When CaPt2ZnGa in P4/nmm is calculated with r²SCAN, the formation enthalpy is -0.9 eV atom⁻¹.
We ran HSE06 on Cd₄Mg₂Se₅S in P1 and found that its formation enthalpy is -1.0 eV atom⁻¹.
When Al₄Pt₂Mn in R3̄m is calculated with r²SCAN+rVV10 (remark: doubtful), the formation enthalpy is -0.9 eV atom⁻¹.
When MoWMg₂N₄ in P6̄m2 is calculated with SevenNet-0 (machine-learned potential), the formation enthalpy is -0.8 eV atom⁻¹.
We ran HSE06 on KHF₂ in P6₃/mmc and found that its formation enthalpy is -2.4 eV atom⁻¹. Experiment gives KHF2 (I4/mcm) a formation enthalpy of -2.404 eV/atom (298.15 K).
When TiKF₂Cl₂ in P4/mmm is calculated with r²SCAN, the formation enthalpy is -2.8 eV atom⁻¹.
We ran RPA@r²SCAN on AlIn₃N₃P in P3m1 and found that its formation enthalpy is -0.2 eV atom⁻¹.
We ran r²SCAN on Ni₃Ge₄ in C2/m and found that its formation enthalpy is -0.2 eV atom⁻¹.